| crystal | symmetry | system | method | remark | result |
|---|---|---|---|---|---|
| monoclinic hafnium dioxide | - | substitutional Si on the Hf site, overall spin moment 0 μB when the defect charge is 0, 1 μB when it is -1, metastable arrangement when it is 0 | r2SCAN | one vibration describes it poorly; from an extrapolated curve; such values missed their lab check | Huang-Rhys parameter for charge state -1, from the relaxed geometry of charge state 0 71 |
| alpha-quartz SiO2 | P3221 | As on O's site, net spin 1 μB at charge +2 and 0 μB at charge +1, in a metastable form at charge +2 | HISS | the spin is unsure; one vibration describes it poorly; a lower state was found; such values missed their lab check | Huang-Rhys parameter for charge state +2, from the relaxed geometry of charge state +1 65; effective vibrational energy ħΩ of the charge +2 state along the +2/+1 configuration coordinate 20 meV; Huang-Rhys parameter for charge state +1, from the relaxed geometry of charge state +2 110; effective vibrational energy ħΩ of the charge +1 state along the +2/+1 configuration coordinate 14 meV; full width at half maximum of the emission band at 0 K for electron capture at charge +2 0.56 eV |
| monoclinic gallia | - | C in an interstitial position, overall spin moment 0 μB when the defect charge is 0, 1 μB when it is -1, metastable arrangement when it is 0 | r2SCAN | a lower electronic state was found; one vibration describes it poorly; such values missed their lab check | Huang-Rhys parameter for charge state 0, from the relaxed geometry of charge state -1 28; effective vibrational energy ħΩ of the charge 0 state along the 0/-1 configuration coordinate 50 meV; effective vibrational energy ħΩ of the charge -1 state along the 0/-1 configuration coordinate 59 meV |
| beta-trisilicon tetranitride | - | substitutional Se on the N site, on N bonded to 3 Si at 1.73 Å on average, magnetization 0 μB per cell at charge +1 and 1 μB per cell at charge 0, not the lowest-energy form at charge +1 | HSE06 | one charge is never the lowest (negative U); one vibration describes it poorly; such values missed their lab check | Huang-Rhys parameter for charge state +1, from the relaxed geometry of charge state 0 60; effective vibrational energy ħΩ of the charge +1 state along the +1/0 configuration coordinate 40 meV; effective vibrational energy ħΩ of the charge 0 state along the +1/0 configuration coordinate 33 meV; emission FWHM at 0 K for hole capture in charge state 0 0.58 eV |
| monoclinic zirconium oxide | - | substitutional Cr on the Zr site, M$_{tot}$ = 3 μ_B at q = -1, M$_{tot}$ = 4 μ_B at q = -2 | HISS | one vibration describes it poorly; such values missed their lab check | Huang-Rhys parameter for charge state -1, from the relaxed geometry of charge state -2 55; effective vibrational energy ħΩ of the charge -1 state along the -1/-2 configuration coordinate 37 meV; Huang-Rhys parameter for charge state -2, from the relaxed geometry of charge state -1 58; effective vibrational energy ħΩ of the charge -2 state along the -1/-2 configuration coordinate 22 meV |
| hafnon (hafnium(IV) silicate) | - | Hf vacancy, M$_{tot}$ = 0 μ_B at q = 0, M$_{tot}$ = 1 μ_B at q = -1 | r2SCAN | one charge is never the lowest (negative U); one vibration describes it poorly; from an extrapolated curve; such values missed their lab check | Huang-Rhys parameter for charge state 0, from the relaxed geometry of charge state -1 14 |
| sinoite (disilicon dinitride oxide) | - | H in an interstitial position, M$_{tot}$ = 0 μ_B at q = +1, M$_{tot}$ = 1 μ_B at q = 0 | DD-r²SCAN | a lower electronic state was found; one charge is never the lowest (negative U); one vibration describes it poorly; such values missed their lab check | Huang-Rhys parameter for charge state +1, from the relaxed geometry of charge state 0 16; effective vibrational energy ħΩ of the charge +1 state along the +1/0 configuration coordinate 352 meV; effective vibrational energy ħΩ of the charge 0 state along the +1/0 configuration coordinate 62 meV |
| zinc-blende SiGe | F-43m | interstitial Si, an ordered alloy, net spin 1 μB at charge +1 and 0 μB at charge 0 | HISS | one charge is never the lowest (negative U); one vibration describes it poorly; such values missed their lab check | Huang-Rhys parameter for charge state +1, from the relaxed geometry of charge state 0 29; effective vibrational energy ħΩ of the charge +1 state along the +1/0 configuration coordinate 11 meV; Huang-Rhys parameter for charge state 0, from the relaxed geometry of charge state +1 25; effective vibrational energy ħΩ of the charge 0 state along the +1/0 configuration coordinate 15 meV; full width at half maximum of the emission band at 0 K for electron capture at charge +1 0.13 eV |
| diamond cubic elemental silicon | Fd-3m, No. 227 | Fe in an interstitial position paired with H in an interstitial position, overall spin moment 2 μB when the defect charge is +1, 3 μB when it is 0, metastable arrangement when it is 0 | HSE06 | one vibration describes it poorly; such values missed their lab check | Huang-Rhys parameter for charge state +1, from the relaxed geometry of charge state 0 12; effective vibrational energy ħΩ of the charge +1 state along the +1/0 configuration coordinate 44 meV; effective vibrational energy ħΩ of the charge 0 state along the +1/0 configuration coordinate 29 meV; emission FWHM at 0 K for hole capture in charge state 0 0.14 eV |
| bixbyite indium sesquioxide | - | O vacancy paired with H in an interstitial position, overall spin moment 1 μB when the defect charge is +2, 0 μB when it is +1, metastable arrangement when it is +2 | HISS | one charge is never the lowest (negative U); the pair isn't bound at some charges; one vibration describes it poorly; such values missed their lab check | Huang-Rhys parameter for charge state +2, from the relaxed geometry of charge state +1 27; effective vibrational energy ħΩ of the charge +2 state along the +2/+1 configuration coordinate 98 meV; effective vibrational energy ħΩ of the charge +1 state along the +2/+1 configuration coordinate 55 meV |